CoMgNaH6 in F-43m by r2SCAN -> volume 9.2 Å³ per atom
DyPt3Ga2 in P63/mmc by r2SCAN -> formation energy -1.04 eV per atom
Ga2InAsTe3 in Cm by r²SCAN+rVV10 -> volume 29.9 Å³ per atom
Mg2Pt3Al in P4/mmm by r2SCAN -> density 12.09 g/cm³, cohesive energy 5.00 eV/atom, states at Fermi level 0.27 per eV per atom
Zn3Li4Na3Cl13 in P6_3 by r2SCAN -> volume 23.7 Å³ per atom
SmBiV2O8 in I4132 by r2SCAN -> electronic permittivity 4.58, lowest optical vibration 29 cm⁻¹, highest vibration at Γ, with the longitudinal shift 938 cm⁻¹, width of negative permittivity between 770 and 1250 cm⁻¹ 107 cm⁻¹
Rh3Tc2Li in Amm2 by r2SCAN -> volume 13.6 Å³ per atom
bismuth tantalate (BiTaO4) in C2/c by PBEsol -> electronic permittivity 6.37, lowest optical vibration at Γ 77 cm⁻¹, highest vibration at Γ, with the longitudinal shift 763 cm⁻¹, mean frequency of the polar vibrations 127 cm⁻¹